First-principles data

At the r2SCAN meta-GGA level, an O atom (bonded to 1 In, 1 Ga and 2 Zn; to 1 In, 1 Ga and 1 Zn without the defect; 3.45 Å from the defect) at interstitial H (charge +1; as a hydroxyl; nearest metals Zn at 2.5 Å, Zn at 2.5 Å, Zn at 2.5 Å, In at 2.6 Å and Zn at 3.1 Å) in a-In–Ga–Zn–O with cation ratio In:Ga:Zn = 1:3:6 (remark: such values missed their lab check; a learned potential made the glass) shows an oxygen-17 quadrupolar coupling C_Q of 3.86 MHz and an electric field gradient asymmetry parameter of 0.76.

At the r²SCAN on r²SCAN+rVV10 geometries level, a C atom (in C2H5; bonded to 3 H and C) of reacted AlEt3 (split into C4H10Al (on O) and C2H5 (on Ga)) on amorphous InGaZnO4 with a surface OH density of 6.9 nm⁻² (coverage 0.86 per nm²) (remark: one small patch, and a learned potential made the glass; the surface is metastable, as it has a lower form; other products may be lower) shows a ground-state q_Bader(C) of 0.02 e, a Bader charge of C with the core hole (hole charge included) of -1.09 e and a Bader electron gain ΔN of the adsorbate in response to core ionization (overestimates the transferred charge) of 0.19.

At the ωB97M-V/SMD//B3LYP-D4 with 12 explicit outer waters and a learned potential's vibrations level, the aqueous conversion of [Ru(C7H4O3)(H2O)4]⁺ (octahedral, doublet, ligand bound by 1 carboxyl O and 1 phenolic O) to [Ru(C7H5O3)(OH)(H2O)4]⁺ (octahedral, doublet, ligand bound by 1 carboxyl O, protonated at phenolic O) (balanced by liquid water; ligand, in any protonation state: salicylate) (remark: not checked against measurements; unsure by about 10 kJ/mol) shows a standard-state Gibbs free energy change (25 °C) of 2.0 kJ/mol.

At the r²SCAN+rVV10 level, a single Mn adatom on monolayer WSe2 (remark: this method missed its lab check on barriers) shows a minimum activation energy for surface diffusion by hopping of 0.130 eV.

At the r2SCAN meta-GGA level, a Ga atom (with a share of the trapped electrons; neighbours O at 1.85, 1.90 and 1.95 Å; nearest metal In at 2.61 Å; 2.29 Å from the defect) at interstitial H (charge -1; as a hydroxyl; nearest metals Zn at 2.3 Å, Ga at 2.3 Å, Zn at 2.6 Å, Zn at 2.7 Å and In at 2.7 Å) in amorphous In-Ga-Zn oxide (In:Ga:Zn = 4:2:3) (remark: such values missed their lab check; a learned potential made the glass; metals trap two of the electrons, and in HSE06 such forms are almost never as stable as charge +1; the sign means little, as η is near 1) shows a ⁷¹Ga C_Q of -19.3 MHz and an electric field gradient asymmetry parameter of 0.95.

At the B2GP-PLYP-D3(BJ)//ωB97X-D3(BJ) level, the gas-phase dissociative electron attachment e⁻ + La(OMe)3 → La(OMe)2⁻ + OCH3 (remark: not checked against measurements) shows a 0 K thermochemical limit for the reaction of 3.98 eV.

At the r²SCAN+rVV10 level, antipolar orthorhombic (Pbca) Hf0.5Zr0.5O2 with Y on 6.25% of the cation sites, Ge on 3.12% of the cation sites and compensating vacancies on 1.56% of the O sites (stress-free, one quasi-random Zr15Hf14Y2GeO63 cell) shows an effective coordination number of Y of 6.8, a mean Y bond length of 2.268 Å, an effective coordination number of Hf of 6.6, a mean Hf bond length of 2.126 Å, an effective coordination number of Zr of 6.7 and a mean Zr bond length of 2.144 Å.

According to r²SCAN+rVV10, an O atom (in a molecule with no bond to the surface; bonded to H and C; accepting 2 H bonds from O, donating an H bond to O) of intact adsorbed iPrOH on low-cristobalite SiO2 (101) facet terminated by single silanols at 4.9/nm² (coverage 0.61 per nm²) has a bonded O–H distance of 0.98 Å, a bonded O–C distance of 1.45 Å, a smallest hydrogen–acceptor separation in hydrogen bonds donated to this atom by oxygen of 1.75 Å, a donated H-bond length (H···O) of 1.82 Å and a z coordinate relative to the highest non-hydrogen atom of the slab without adsorbate of 1.0 Å.

According to r²SCAN on HSE06 geometries, Si_{Zr} in monoclinic zirconium dioxide (charge +1, spin 1/2, about C1 symmetry, nucleus: Zr with 7 O at 2.04 to 2.30 Å, 3.51 Å from the atom with the most spin) (remark: the isotropic part lacks core polarization; in a test radical the isotropic part was over 25% off the all-electron value) has a ⁹¹Zr dipolar hyperfine term T (A∥ = a_iso + 2T) of -0.37 MHz.

According to HSE06 on r²SCAN geometries, glide on (111) with slip vector 1/6[11-2] in silicon [Fd-3m] (in the glide set, under 3% tensile strain along the plane's normal, counting the work against that constant stress) (remark: not checked against measurements) has a γ_usf with in-plane atomic positions held fixed and relaxation along the plane normal of 1846 mJ/m² and a generalized stacking fault energy (GSFE) at the end of the slip path, relaxed only normal to the fault plane of 31.2 mJ/m².

According to r2SCAN meta-GGA, H interstitial in amorphous In-Ga-Zn-O (In:Ga:Zn = 1:1:2) (162-atom sample no. 7, Fermi level at the conduction band minimum, against ½H2) (remark: a learned potential made the glass; not checked against measurements) has a formation energy at the most stable site in charge state -1 (hydride only at charge -1) of 0.74 eV.

At the scalar-relativistic r²SCAN level, an isolated pair of neutral H and Lu atoms (lowest electronic state found, the interaction energy over the bare nuclei's repulsion) (remark: not checked against measurements) shows a Coulomb screening factor for atoms 0.7 Å apart of 0.0279, a Coulomb screening factor for atoms 0.8 Å apart of 0.0192, a Coulomb screening factor for atoms 0.9 Å apart of 0.0131, a Coulomb screening factor for atoms 1 Å apart of 0.00861, a Coulomb screening factor for atoms 1.1 Å apart of 0.00515 and a Coulomb screening factor for atoms 1.2 Å apart of 0.00240.

At the r²SCAN+rVV10 level, the reaction RuCpEt(CO)2 → C9H9O2Ru* + H* (by C-H scission; RuCpEt(CO)2 = dicarbonyl(cyclopentadienyl)(ethyl)ruthenium) on Cu2O(100) slab with 5.6 bridge-bonded OH per nm² (native Cu oxide model) (1.43 nm² cell) shows a Bader partial charge on the reacting Cu atom in the transition-state structure of 0.56 e, a Bader partial charge on the reacting O atom in the transition-state structure of -1.19 e, a Bader partial charge on the reacting C atom in the transition-state structure of -0.44 e and a Bader partial charge on the reacting H atom in the transition-state structure of 0.44 e.

At the HSE06 hybrid DFT level, Chevrel phase LiMo6S8 (r2SCAN structure) shows a G/A (ballistic) across (0001) of 0.226 ×10¹⁵ S/m², a G/A (ballistic) across (10-10) of 0.209 ×10¹⁵ S/m², a G/A (ballistic) across (11-20) of 0.212 ×10¹⁵ S/m² and a G/A (ballistic) across (10-11) of 0.208 ×10¹⁵ S/m².

At the r²SCAN+rVV10 level, a single Ti atom adsorbed on a free-standing buckled antimonene monolayer (remark: not checked against measurements) shows a binding energy of the free neutral atom to the sheet (positive if bound) of 3.29 eV.

According to DFT-LDA, wurtzite-type GaN with lanthanum substituted on 8.33% of the cation sites ((0001) film at -2% biaxial strain, one quasi-random Ga44La4N48 cell, single domain) (remark: not checked against measurements) has a C11 of 328 GPa, a C12 of 160 GPa, a C13 of 121 GPa, a C33 of 367 GPa and a C44 of 73 GPa.